DFT results

PBEsol predicts that Ge_{Al} (5-fold site) in CaZn2Al2 (Cmme, #67) (substitution level 1/12) has a density of states within about 0.4 eV of the Fermi level of 0.322 states/eV per atom. rev-vdW-DF2 predicts that a neutral Ge vacancy (site 2 of 3) in IrGe2 (C2/m) (36-atom cell) (remark: doubtful) has a density of states within about 0.4 eV of the Fermi level of 0.395 states/eV per atom. EV93 predicts that Sc6PtSe5 (C2/m) has a density of states within about 0.4 eV of the Fermi level of 0.466 states/eV per atom. HSE06 predicts that Cu_{Ag}^0 (site 4 of 4) in Ag8Cu (P-3m1, #164) (36-atom simulation cell) has a density of states within about 0.4 eV of the Fermi level of 0.224 states/eV per atom. HSE12s predicts that BaMn3O6 (C2/m, #12) (remark: not the ground state) has a density of states within about 0.4 eV of the Fermi level of 0.033 states/eV per atom, a spin polarisation near the Fermi level of 99.61 % and a largest spin moment on one atom of 3.502 μB. r2SCAN predicts that Nb2V3W3 (Cmmm) has a density of states within about 0.4 eV of the Fermi level of 1.054 states/eV per atom, a shear modulus (Hill average) of 48.08 GPa, a Young's modulus (Hill average) of 134.8 GPa, an energy of mixing from V5W3 and Nb5W3 in the Cmmm structure of 41.00 meV/atom, a Poisson's ratio (Hill average) of 0.402 and a longitudinal speed of sound in a polycrystal of 4.941 km/s. TPSS gives Al_{Nb}^0 in YNb2Al4 (I4/mmm, #139) (28-atom simulation cell) (remark: doubtful: the average over energy may be far from the value at the Fermi level itself, and can even change the other way) a density of states within about 0.4 eV of the Fermi level of 0.591 states/eV per atom. HSE06 gives Sc3Ru2In3 (P31m, #157) a density of states within about 0.4 eV of the Fermi level of 0.529 states/eV per atom. r2SCAN predicts that V_{Al}^0 (site 4 of 5) in La2AgAl7 (P4mm, #99) (40-atom simulation cell) has a density of states within about 0.4 eV of the Fermi level of 0.319 states/eV per atom. PBEsol gives Zr substituting for Hf (11-fold site) in Hf6CoP2 (P31m) (1 in 36) a density of states within about 0.4 eV of the Fermi level of 0.713 states/eV per atom. MS-PBEl predicts that Zn_{Co} in Heusler TaCo2Al (substitution level 1/16) (remark: doubtful: the average over energy may be far from the value at the Fermi level itself, and can even change the other way) has a density of states within about 0.4 eV of the Fermi level of 0.242 states/eV per atom and a spin polarisation near the Fermi level of 59.55 %. r2SCAN+D3(BJ) predicts that Sr_{Ta} (site 1 of 2) in 6R-TaSe2 (substitution level 1/8) has a density of states within about 0.4 eV of the Fermi level of 0.438 states/eV per atom. r2SCAN gives Co_{Ir} (site 3 of 3) in VCr4Ir5 (P4/mmm, #123) (Co doping level: 20%) a density of states within about 0.4 eV of the Fermi level of 1.009 states/eV per atom. HSE03 predicts that Ir2CoGa4 (R-3m) has a density of states within about 0.4 eV of the Fermi level of 0.423 states/eV per atom. HSE06 predicts that Cu_{Ti}^0 (6-fold site) in Ti10CuSb5 (C2, #5) (32-atom simulation cell) has a density of states within about 0.4 eV of the Fermi level of 0.535 states/eV per atom. optB88-vdW gives NbCoAl5 (P4/mmm, #123) a density of states within about 0.4 eV of the Fermi level of 0.500 states/eV per atom. HSE06 gives Mn_{Al} in PdAl2 (Fm-3m, #225) (substitution level 1/32) (remark: doubtful) a density of states within about 0.4 eV of the Fermi level of 0.296 states/eV per atom. HISS predicts that WPd7 (I4/mmm, #139) has a density of states within about 0.4 eV of the Fermi level of 0.497 states/eV per atom. TPSS predicts that Sc2GeO2 (I4/mmm, #139) has a density of states within about 0.4 eV of the Fermi level of 0.251 states/eV per atom. vdW-DF3-opt1 predicts that Hf substituting for Ta in TaRuPd2 (P4/mmm) (1 in 8) has a density of states within about 0.4 eV of the Fermi level of 0.700 states/eV per atom. SCAN predicts that Ge_{Al} (site 2 of 5) in Ti2NbAl9 (C2/m, #12) (substitution level 1/27) has a density of states within about 0.4 eV of the Fermi level of 0.320 states/eV per atom. optB88-vdW predicts that V_{Al}^0 (next to 10 Al and 1 Ni) in RuNiAl12 (Amm2, #38) (42-atom simulation cell) has a density of states within about 0.4 eV of the Fermi level of 0.371 states/eV per atom. r2SCAN predicts that V_{Ba}^0 (next to 2 Ag and 1 Au) in Ba8AuAg3 (R-3m, #166) (24-atom simulation cell) has a density of states within about 0.4 eV of the Fermi level of 1.002 states/eV per atom. r2SCAN+rVV10 predicts that Sn_{Ga} in Sr4GaSi3 (Pmm2, #25) (substitution level 1/4) (remark: doubtful: the average over energy may be far from the value at the Fermi level itself, and can even change the other way) has a density of states within about 0.4 eV of the Fermi level of 0.310 states/eV per atom.